Simulation summary

At the DFT-PBEsol level, Re substituting for In in zinc blende indium(III) arsenide (doped with 3.7% rhenium) shows a computed E_LUMO − E_HOMO of 0.000 eV.
At the DFT-HSE06 level, a (11-20)-oriented surface of Li6NCl3 (space group P-3m1, No. 164) (film 3.6 angstroms in thickness) shows a computed min. direct gap of 2.242 eV.
At the DFT-r2SCAN level, Y2RhPt5 (space group Pbam, No. 55) shows a DOS near EF (about ±0.4 eV) of 0.749 states/eV per atom.
At the DFT-HSE06 level, the (100) surface of ScPd4Au3 (space group I4/mmm) (6.1 Å film) shows a computed VBM–CBM gap of 0.0 eV.
According to HISS, Sc4SnS3 (space group Cmmm, No. 65) has a V/N of 19 Å^3/atom.
At the DFT-r2SCAN level, a (010)-oriented surface of K2PtSb2 (space group Cmcm, No. 63) (film 14.5 angstroms in thickness) shows a γ_surf of 0.2 J m-2.
At the DFT-r2SCAN level, the (100) surface of In3Sn (space group I4/mmm) (7.0 Å film) shows a computed VBM–CBM gap of 0.0 eV.
At the optB88-vdW level, a (100)-oriented surface of Cu2Zn3 (space group Fdd2, No. 43) (film 4.3 angstroms in thickness) shows a work function Φ of 4.4 eV.